Q: What does r2SCAN+U give for CeLi2RbBr6 in R-3?
A: The ΔE_f is -1.99 eV atom⁻¹.

Task: estimate the r²SCAN result for InMg4Ba2Ge3 in P-4m2.
Answer: interband ε_2 averaged over 800–2500 nm 12

Q: What does r²SCAN give for Pd3CoLa2Ge4 in P4mm?
A: The lightness (L*) is 72, the CIELAB a* is 3, the yellowness (b*) is 2 and the CIELAB chroma C* is 3.

Task: estimate the r2SCAN+U result for V3Ba2F10 in C2/m.
Answer: ΔE_f -3.49 eV atom⁻¹

Task: estimate the r2SCAN+rVV10 result for CsEuSiS4 in P212121.
Answer: spontaneous magnetization 0.36 T

Q: What does r²SCAN give for In2MgCa in Pnma?
A: The plasma frequency is 2.94 eV, the square root of the mean-square Fermi velocity is 4.90 ×10⁵ m/s, the resistivity–mean free path product (ρλ) is 29.9 ×10⁻¹⁶ Ω m², the smallest principal plasma frequency is 2.49 eV, the Drude plasma energy (maximum over directions) is 3.36 eV and the ρλ along the most favorable axis is 24.7 ×10⁻¹⁶ Ω m².

Q: What does r2SCAN+rVV10 give for Ti2MnTe6 in C2/m?
A: The plasma frequency is 2.56 eV, the square root of the mean-square Fermi velocity is 4.57 ×10⁵ m/s, the resistivity–mean free path product (ρλ) is 38.0 ×10⁻¹⁶ Ω m², the smallest principal plasma frequency is 2.21 eV, the Drude plasma energy (maximum over directions) is 2.78 eV and the ρλ along the most favorable axis is 32.8 ×10⁻¹⁶ Ω m².

Task: estimate the r2SCAN+rVV10 result for BiCuSr in P63/mmc.
Answer: 3d-projected electron count per Cu site in the occupied bands 9.9, E_F-referenced center of mass of the occupied Cu 3d partial DOS -3.38 eV, 6s-projected electron count per Bi site in the occupied bands 1.8, E_F-referenced center of mass of the occupied Bi 6s partial DOS -11.63 eV, 6p-projected electron count per Bi site in the occupied bands 4.6 and E_F-referenced center of mass of the occupied Bi 6p partial DOS -3.03 eV

Q: What does r²SCAN give for Zn3RuTi4 in P4/mmm?
A: The mean net atomic charge of Ti from Bader analysis is 1.20 e, the mean net atomic charge of Ru from Bader analysis is -1.65 e and the mean net atomic charge of Zn from Bader analysis is -1.06 e.

Q: What does r²SCAN give for B19 TiPd in Pmma?
A: The Ti 3d PDOS at E_F (states/eV/Ti atom) is 1.35 and the Pd 4d PDOS at E_F (states/eV/Pd atom) is 0.20.

Q: What does r²SCAN give for V4CSe5 in C2/m?
A: The ΔE_f is -0.77 eV atom⁻¹.

Q: What does r²SCAN give for GaIr2Mg2 in Immm?
A: The ε_1 at 633 nm is -3.9 and the imaginary part of the dielectric function at 633 nm is 19.

Q: What does r2SCAN+rVV10 give for OsCu2CsCl8 in C2/m?
A: The N(E_F) including spin-orbit coupling is 0.40 per eV per atom.

Task: estimate the r²SCAN result for Nb8HfB12 in Immm.
Answer: interband contribution to ε_2 at 0.5 eV 74, interband contribution to ε_2 at 0.75 eV 47, interband contribution to ε_2 at 1 eV 34, interband contribution to ε_2 at 1.25 eV 25, interband contribution to ε_2 at 1.5 eV 23 and interband contribution to ε_2 at 2 eV 20

Task: estimate the r²SCAN result for SnMgGe2O6 in C2/c.
Answer: ΔE_f -1.90 eV atom⁻¹

Q: What does r²SCAN give for Ti2Pd5 in C2/c?
A: The ΔE_f is -0.56 eV atom⁻¹.